DFT results

1. an adlayer of NO on Ru/Si-terminated CsCl-type RuSi(110), 0.97 nm² cell: optB88-vdW//rev-vdW-DF2 (remark: not checked against measurements) mean energy of adsorption per adsorbed species at 1.0 nm⁻² (more negative = stronger binding, zero = unbound) -1.97 eV, mean energy of adsorption per adsorbed species at 4.1 nm⁻² (more negative = stronger binding, zero = unbound) -1.83 eV, mean energy of adsorption per adsorbed species at 6.2 nm⁻² (more negative = stronger binding, zero = unbound) -1.75 eV, mean energy of adsorption per adsorbed species at 8.2 nm⁻² (more negative = stronger binding, zero = unbound) -1.69 eV, mean energy of adsorption per adsorbed species at 9.3 nm⁻² (more negative = stronger binding, zero = unbound) -1.64 eV, mean energy of adsorption per adsorbed species at 10.3 nm⁻² (more negative = stronger binding, zero = unbound) -1.51 eV
2. BuSH adsorbed on Si(100)-(2×1), with one OH and one H on each dimer, and every OH on the same side of the row, adsorbed without dissociation, 0.85/nm²: ωB97M-V//r²SCAN+rVV10 (remark: not checked against measurements) adsorption energy, defined as E(adsorbate/surface) − E(surface) − E(free adsorbate) -0.65 eV
3. gas-phase electron-impact dissociative ionization e + CH₂FI → CH₂I⁺ + F + 2e: ωB97M-V//ωB97X-D3(BJ) 0 K thermochemical threshold energy 12.99 eV
4. surface reaction BH₃* + Br* ⟶ BH₂* + HBr* on the Mo(111) slab: RPBE//rev-vdW-DF2 (remark: not checked against measurements) reaction energy at infinite separation of the adsorbed species 2.09 eV
5. an adlayer of (CH3)3CN on Si-terminated hexagonal MoSi2(10-11), 1.78 nm² cell: optB88-vdW//rev-vdW-DF2 (remark: not checked against measurements) adsorbate formation energy, averaged over all adsorbates at 3.9/nm², with respect to CH₄(g), NH₃(g) and H₂(g) 2.12 eV
6. half-Heusler BiNiMg, (001) single crystal, transport along [110], fully diffuse surface scattering (p = 0): r²SCAN + a Boltzmann size-effect model (remark: not checked against measurements; its bulk resistivity comes from a calculation that missed its lab check) resistivity at 295 K for a film thickness of 5 nm 20.6 micro-ohm cm, resistivity at 295 K for a film thickness of 10 nm 15.6 micro-ohm cm, resistivity at 295 K for a film thickness of 20 nm 12.7 micro-ohm cm
7. the gas-phase dissociative ionization e⁻ + SiMe(OMe)3 → SiMe(OMe)2⁺ + OCH3 + 2 e⁻: B2GP-PLYP-D3(BJ)//ωB97X-D3(BJ) (remark: not checked against measurements) 0 K thermochemical threshold energy 11.09 eV
8. bare Cu2O(111), ordered monolayer of the amine C4H11N (R-NH2 → RNH2*, R = butyl): optB88-vdW on rev-vdW-DF2 geometries (remark: not checked against measurements; a non-stoichiometric surface may be more stable; a small difference, which magnifies errors; at one density or more, not every molecule is bonded to the surface; at one density or more, includes a rearrangement of the surface) grafting energy per additional molecule between grafting densities of 3.23 and 4.84 nm⁻² (negative = favourable) -1.0 eV
9. TiBr₄ adsorbed at the Al-terminated γ-TiAl(110) surface: RPBE//rev-vdW-DF2 (remark: the same calculation in rev-vdW-DF2 missed its lab check) energy of adsorption (negative = exothermic) -1.18 eV, E_form (ref. Ti(s), HBr(g), H₂(g)) -5.94 eV
10. single Li atom on a pristine 2D InSe sheet, one monolayer thick and freestanding, saddle-point geometry for through-sheet diffusion: r²SCAN+rVV10 absolute out-of-plane displacement from the sheet mid-plane 0.40 Å, net Bader charge of Li 0.88 e, shortest Li–In distance d_min 2.69 Å, deformation energy of the sheet 0.44 eV
11. alpha-Ga₂O₃, Y-for-Ga substitution (Y_Ga), neutral defects, 1 × 10²⁰ cm⁻³, directionally averaged: PBEsol (partly with r²SCAN force constants) + T-matrix and Boltzmann transport (remark: the same calculation in r2SCAN missed its lab check) k_L (T = 300 K, boundary scattering length 20 nm) 5.30 W m-1 K-1, k_L (T = 300 K, boundary scattering length 100 nm) 7.86 W m-1 K-1, k_L (T = 300 K, boundary scattering length 1000 nm) 11.3 W m-1 K-1
12. intermediate in the aqueous cleavage of the Si-O bond of Si(CH3)(OH)2-OSi(OH)3 (a cluster model of a low-k organosilicate) by water, 3 further explicit waters, in pure water, associative path; at this point: adduct: ωB97M-V/SMD//B3LYP-D4 Si–O(leaving group) Wiberg bond index 0.47, IAO partial charge of the central Si 1.78 e, leaving O atom charge (IAO) -1.02 e
13. lone copper atom on a free-standing one-layer 1H-MoSe₂ membrane with a small pore of two neighbouring missing Se columns: rev-vdW-DF2 on r²SCAN+rVV10 geometries (remark: not checked against measurements; leaving the opening costs more) through-sheet diffusion barrier from where the atom lands 1.10 eV
14. Nb adatom on a free-standing 1H-MoS₂ monolayer with a nearest-neighbour S divacancy in the top layer: HSE06+rVV10 on r²SCAN+rVV10 geometries (remark: the same calculation in r2SCAN+rVV10 missed its lab check) binding energy at the most stable site, relative to the free atom (positive = bound) 6.36 eV, E_TS − E_free atom for penetration through the sheet -2.74 eV, energy relative to an adatom on the pristine sheet at its deepest site -3.68 eV, saddle-point energy for permeation through the sheet, relative to an adatom on the pristine sheet -0.05 eV
15. gaseous W(NH2)2, name: diamidotungsten: B2GP-PLYP-D3(BJ)//ωB97X-D3(BJ) (remark: a ground state's spin is unsure) E(triplet) − E(quintet) 0.03 eV
16. F in place of one Si atom 2.5 Å below the Si-terminated tetragonal WSi2(112) surface: r²SCAN+rVV10 on rescaled rev-vdW-DF2 geometries (remark: the same calculation in rev-vdW-DF2 missed its lab check on pure metals; metastable, as the impurity lies over 1 eV lower away from the site) energy to replace one silicon atom with fluorine, referred to gaseous HF less half a molecule of H₂ and to solid silicon 3.33 eV, segregation energy E_seg with respect to the same type of site at a depth of 4.4 Å (negative if this site is favoured) -0.15 eV
17. H-passivated Ge(111), reaction PH3(g) + H* → PH2* + H2(g) (exchange with a surface group; the two bonds swap partners) at a surface Ge atom, periodic surface cell, 1.25 nm²: HSE06-D3(BJ)//r²SCAN+rVV10 with a ωB97M-V cluster correction (remark: not checked against measurements) energy of adsorption before reaction, with negative values for bound states -0.19 eV, E(separated products) − E(separated reactants) -0.33 eV, reaction energy ΔE, separated reactants → adsorbed products (before desorption) -0.38 eV, desorption energy E_des (gaseous product) 0.05 eV
18. non-crystalline TiO₂ with 4.1 surface OH groups per square nanometer, reaction O-H* + MoO2(acac)2 → O-MoO(OH)(acac)2* (MoO2(acac)2 = bis(acetylacetonato)dioxomolybdenum), simulation cell cross-section 1.46 nm²: r²SCAN+rVV10 (remark: this method missed its lab check on barriers; a higher saddle may lie on the way; a lower path may exist; one patch of a glass that a learned potential made) TS energy relative to separated reactants -0.59 eV
19. N_O defect in melt-quenched amorphous InGaZnO₄ (quench rate: 3 K/ps), on the oxygen site formerly bound to gallium at 1.85 Å, zinc at 1.97 and 2.14 Å and indium at 2.21 Å, Fermi energy at the conduction band edge, with respect to ½N₂ and ½O₂: DFT (r2SCAN) (remark: a learned potential made the glass; not checked against measurements, and a related check on crystals missed; one site in one model) defect formation energy E^f[X^q] for q = -1 3.92 eV
20. HF adsorbed on the Al-terminated Al₃Ta(110) surface: RPBE//rev-vdW-DF2 (remark: the same calculation in rev-vdW-DF2 missed its lab check) energy of adsorption (negative = exothermic) -0.17 eV
21. wurtzite AlN with Mg on 8.33% of the cation sites and Hf on 8.33% of the cation sites, (0001) film at +2% biaxial strain, one quasi-random Al40Mg4Hf4N48 cell: r²SCAN+rVV10 cell volume normalized per cation site 22.27 Å3, unit-cell c/a ratio 1.520, ⟨u⟩ 0.3940, mean biaxial stress (tension positive) 7.5 GPa
22. amorphous SiO₂ surface carrying 4.1 × 10¹⁴ OH/cm², loss peak (mostly the O-H stretch of hydrogen-bonded OH bonded to Si; the higher in wavenumber of 2 such) in the infrared difference spectrum (after less before, reacting groups only, field normal to the surface, 20 cm-1 line width) of the step O-H* + O-SiMe2(NMe2)* → (O)2SiMe2* + HNMe2 (earlier: SiMe2(NMe2)2 binds at O-H and loses NMe2 as HNMe2), supercell cross-section 1.5 nm²: r²SCAN+rVV10 (remark: such values missed their lab check in r2SCAN+rVV10; one small patch, and a learned potential made the glass; the product may have lower forms) harmonic frequency 3674 cm-1
23. amorphous In-Ga-O with In:Ga = 1:2, Ga atom (neighbours O at 1.79, 1.83 and 1.88 Å; nearest metal Ga at 2.85 Å; 1.74 Å from the defect) at an O vacancy (charge +1; the missing O was bonded to 2 Ga; nearest metals Ga at 1.7 Å, Ga at 1.9 Å, Ga at 2.6 Å, In at 3.3 Å and In at 3.6 Å): LAK on r²SCAN geometries (remark: not checked against measurements; a learned potential made the glass; the isotropic part lacks core polarization; this form is never the stable one in HSE06) ⁶⁹Ga Fermi-contact hyperfine constant 660 MHz, principal ⁶⁹Ga hyperfine coupling constant of smallest magnitude 602 MHz, principal ⁶⁹Ga hyperfine coupling constant of intermediate magnitude 608 MHz, principal ⁶⁹Ga HFCC (largest in magnitude) 771 MHz
24. NiAl (Pm-3m), free-standing 1.27 nm diameter [111] nanowire, 54 atoms per repeat, as Al27Ni27: DFT (r2SCAN) proportion of bulk bonds up to 2.97 Å long missing from the unrelaxed as-cut structure 19 %, undercoordinated atom fraction (as cut, before relaxation) 56 %